Simulation summary

## Ni₂MgY₂ in #65
DFT (r2SCAN) results
interband part of Im ε(ω) at a photon energy of 3 eV: 11
interband part of Im ε(ω) at a photon energy of 5 eV: 4.6

## SmNd₂Na₃Te₆ in #12
r²SCAN+rVV10 results
electron band mass: 0.44 m_e

## Ni2InSe2S in Cc
DFT (r2SCAN) results
C11: 94.2 GPa
C12: 42.7 GPa
C13: 50.4 GPa
C22: 95.3 GPa
C23: 40.3 GPa
C33: 106 GPa

## FeMnMo in #166
DFT (r2SCAN) results
E_f: 0.15 eV per atom

## Pb₂BaIF₅ in #129
DFT (r2SCAN) results
∂E_g/∂p: 68.6 meV/GPa
computed volume deformation potential of the band gap a_V: -2.63 eV
B: 38.4 GPa

## BiCaCs in #129
r²SCAN+rVV10 results
m* of holes parallel to the (001) plane: 2.4 m_e
m*_h,∥c: 5.7 m_e

## C14H8Br6 in P-1
r²SCAN+rVV10 results
computed bandgap energy: 2.55 eV

## SrRhPdSnSb in P4/nmm
DFT (r2SCAN) results
density of states at the Fermi level: 0.65 per eV per atom

## AlTa6C3S6 in C2/m
DFT (r2SCAN) results
density of states at the Fermi level: 0.25 per eV per atom

## PuAlBa₂S₅ in #36
r²SCAN+rVV10 results
absolute value of the spin moment μ_S at the Pu site (SOC included): 4.48 μ_B
total m_s (with SOC): 4.86 μB per formula unit

## Rb3CuMg2Cl9 in C2/m
r²SCAN+rVV10 results
magnetic moment: 0.00 μB per atom

## Na4Ni3MnO8 in C2/m
hybrid DFT (HSE06) results
max abs(m) in Mn atomic spheres: 2.69 μ_B
max abs(m) in Ni atomic spheres: 1.69 μ_B
max abs(m) in O atomic spheres: 0.16 μ_B